1. rock-salt lead polonide: r²SCAN+rVV10 (remark: without LO-TO splitting) highest phonon wavenumber at q = 0 (without LO–TO splitting) 19 1/cm
2. K$_{2}$Zr(IO$_{3}$)$_{6}$ in No. 148, positive charge carriers (holes): r²SCAN with spin–orbit coupling Seebeck coefficient (1e+18 cm⁻³ doping, 600 K) 725 μV K⁻¹, Seebeck coefficient (1e+19 cm⁻³ doping, 600 K) 527 μV K⁻¹, Seebeck coefficient (1e+20 cm⁻³ doping, 600 K) 329 μV K⁻¹, Seebeck coefficient (1e+21 cm⁻³ doping, 600 K) 134 μV K⁻¹
3. alpha-germanium selenide: HSE06 with spin–orbit coupling intrinsic carrier concentration n$_{i}$ at T = 900 K 3.7e+16 cm⁻³
4. CaBi$_{2}$O$_{6}$ in No. 162, at 600 kelvin: r2SCAN meta-GGA wavenumber below which modes carry 50% of the heat in a polycrystal with 100 nm grains 84 1/cm, wavenumber below which modes carry 90% of the heat in a polycrystal with 100 nm grains 220 1/cm
5. Ca$_{2}$Mn$_{2}$O$_{2}$SeS in No. 8: r2SCAN meta-GGA root-mean-square displacement of Ca along one axis at 0 K 0.051 Å, root-mean-square displacement of Mn along one axis at 0 K 0.049 Å, root-mean-square displacement of O along one axis at 0 K 0.059 Å, root-mean-square displacement of Se along one axis at 0 K 0.044 Å, root-mean-square displacement of S along one axis at 0 K 0.054 Å
6. BaZn$_{2}$Si$_{2}$ in No. 139: r2SCAN meta-GGA temperature coefficient of resistivity at room temperature 0.37 % per K, 77 K resistivity 3.4 μΩ cm, 8 nm wire resistivity at room temperature along the best of three axes 53 μΩ cm, electronic mean free path λ at room temperature weighted by contribution to the current 13 nm, Drude momentum relaxation time at room temperature 14 fs, electronic heat conductivity λ$_{e}$ at room temperature by the Wiedemann–Franz–Lorenz law 31 W/mK
7. ordered Hg$_{0.5}$Zn$_{0.5}$Te in No. 122, conduction-band electrons: r²SCAN with spin–orbit coupling (remark: The undoped crystal's own electrons and holes change the coefficient by 10 μV/K or more up to 10¹⁸ per cm³ at 900 K, and the second set's often at heavier doping and lower temperature too. Those values hang on the gap, and on giving electrons and holes the same relaxation time. r2SCAN usually makes a gap too narrow. HSE06 gives these bands a gap of 0.79 eV) Seebeck coefficient (1e+18 cm⁻³ doping, 300 K) -124 μV K⁻¹, Seebeck coefficient (1e+19 cm⁻³ doping, 300 K) -42 μV K⁻¹
8. KPd2O3 in R-3m, holes: HSE06 with spin–orbit coupling Seebeck coefficient (1e+18 cm⁻³ doping, 300 K) 588 μV K⁻¹, Seebeck coefficient (1e+19 cm⁻³ doping, 300 K) 390 μV K⁻¹, Seebeck coefficient (1e+20 cm⁻³ doping, 300 K) 194 μV K⁻¹, Seebeck coefficient (1e+21 cm⁻³ doping, 300 K) 49 μV K⁻¹